r2SCAN+rVV10 predicts that As substituting for Se (site 2 of 9) in a sheet of HfSn4SSe9 (1 in 18) (remark: doubtful) has a total spin moment ms of the cell of 0.333 μB and a largest single-site spin moment (m_max) of 0.122 μB.
DFT-PBEsol gives a neutral missing Cs atom (V_Cs) (10-fold site) in Cs3GeF7 (No. 127) (44-atom host supercell) a total spin moment ms of the cell of 1 μB and a largest single-site spin moment (m_max) of 0.275 μB.
DFT-PBEsol gives a Pb-for-Al substitution (Pb_Al) in AgAlSiS4 (No. 82) (1 out of 5) a total spin moment ms of the cell of 0.997 μB and a largest single-site spin moment (m_max) of 0.112 μB.
DFT-PBEsol predicts that a neutral La-on-Zr antisite (La_Zr) (site 2 of 2) in La4Zr3O12 (No. 148) (38-atom host supercell) has a total spin moment ms of the cell of 1 μB and a largest single-site spin moment (m_max) of 0.262 μB.
optB88-vdW gives a neutral missing Ca atom (V_Ca) in portlandite CaH2O2 (45-atom host supercell) a total spin moment ms of the cell of 2 μB and a largest single-site spin moment (m_max) of 0.181 μB.
DFT-r2SCAN predicts that a Ga-for-W substitution (Ga_W) in wolframite-type nickel(II) tungstate (1 out of 4) (remark: not the ground state) has a total spin moment ms of the cell of 5 μB and a largest single-site spin moment (m_max) of 1.594 μB.
DFT-r2SCAN gives an In-for-Mo substitution (In_Mo) in tetragonal barium molybdate(VI) (1 out of 4) a total spin moment ms of the cell of 3 μB and a largest single-site spin moment (m_max) of 0.842 μB.
r2SCAN+rVV10 gives a Ni-for-Ru substitution (Ni_Ru) (site 1 of 3) in Ta2Ru3Si2 (No. 160) (1 out of 12) (remark: doubtful: the moment doesn't fit the electron count, so bands are partly filled on this k-mesh) a total spin moment ms of the cell of 1.778 μB and a largest single-site spin moment (m_max) of 0.492 μB.